First-principles data

r²SCAN+rVV10 run on cubic TbZn(100)/cubic Cu(100) interface, coincidence cell 3 finished: work of separation per unit area = 3.42 J m-2, shortest film–substrate distance = 2.42 angstrom, work function of TbZn minus that of Cu = -0.282 eV
r²SCAN+rVV10 run on hexagonal MoP(10-10)/orthorhombic Cu2CdGeS4(110) interface (remark: this method failed a lab check: work of separation) finished: work of separation per unit area = 0.595 J m-2
r²SCAN+rVV10 run on cubic MgPd(100)/tetragonal YSi2(001) interface finished: work of separation per unit area = 3.51 J m-2, shortest film–substrate distance = 2.32 angstrom, work function of MgPd minus that of YSi2 = 0.0258 eV
r²SCAN+rVV10 run on Ni(111)/La-terminated La2SiO5(010) interface (remark: this method failed a lab check: a work of adhesion's change between two substrates) finished: interface separation energy = 1.22 J m-2, work of adhesion (lesser of the work of separation and twice the metal surface energy) = 1.22 J m-2, contact angle θ = 120 deg
r²SCAN+rVV10 run on tetragonal CuPN2(110)/hexagonal WSe2(0001) interface, coincidence cell 2 finished: work of separation per unit area = 0.434 J m-2, shortest film–substrate distance = 2.69 angstrom, dipole potential step across the interface = 0.434 eV
r²SCAN+rVV10 run on Cmcm Sr2Ta2O7(010) on Fm-3m CaSe(100) finished: work of separation per unit area = 0.570 J m-2, shortest film–substrate distance = 2.42 angstrom, dipole potential step across the interface = -0.128 eV
r²SCAN+rVV10 run on cubic ScNi2(110)/tetragonal AlGaAs2(100) [zincblende (110)] interface (remark: this method failed a lab check: work of separation) finished: work of separation per unit area = 2.47 J m-2
r²SCAN+rVV10 run on Pt(001)/quartz-structured SiO2(0001) interface (remark: this method failed a lab check: a work of adhesion's change between two substrates) finished: interface separation energy = 0.380 J m-2, work of adhesion (lesser of the work of separation and twice the metal surface energy) = 0.384 J m-2, contact angle θ = 148 deg
r²SCAN+rVV10 run on hexagonal SrAs(10-10)/tetragonal SrZnF4(101) interface finished: work of separation per unit area = 1.76 J m-2, shortest film–substrate distance = 2.31 angstrom, dipole potential step across the interface = -0.986 eV
r²SCAN+rVV10 run on orthorhombic LaYO3(100)/hexagonal WSe2(0001) interface finished: work of separation per unit area = 0.446 J m-2, shortest film–substrate distance = 3.03 angstrom, dipole potential step across the interface = -0.00335 eV
r²SCAN+rVV10 run on cubic Au(110)/orthorhombic Sr2Nb2O7(010) interface (remark: this method failed a lab check: work of separation) finished: work of separation per unit area = 0.673 J m-2
r²SCAN+rVV10 run on rhombohedral RbLaSe2(10-11)/trigonal Pr2O3(0001) interface, coincidence cell 3 finished: work of separation per unit area = 0.695 J m-2, shortest film–substrate distance = 2.23 angstrom, dipole potential step across the interface = -0.298 eV
r²SCAN+rVV10 run on orthorhombic Si2N2O(110)/rhombohedral CdCN2(01-12) interface finished: work of separation per unit area = 1.60 J m-2, shortest film–substrate distance = 1.78 angstrom, dipole potential step across the interface = 1.54 eV
r²SCAN+rVV10 run on orthorhombic KCuO2(010)/tetragonal CuInSe2(110) interface finished: work of separation per unit area = 0.155 J m-2, shortest film–substrate distance = 3.31 angstrom, dipole potential step across the interface = -1.07 eV
r²SCAN+rVV10 run on tetragonal InGaP2(100) [zincblende (110)]/tetragonal Na2HgO2(001) interface, coincidence cell 2 finished: work of separation per unit area = 0.434 J m-2, shortest film–substrate distance = 2.28 angstrom, dipole potential step across the interface = 2.43 eV
r²SCAN+rVV10 run on TiSi2(010) (Cmcm)/orthorhombic TiGe2(001) interface finished: work of separation per unit area = 3.21 J m-2, shortest film–substrate distance = 2.51 angstrom, work function of TiSi2 minus that of TiGe2 = -0.410 eV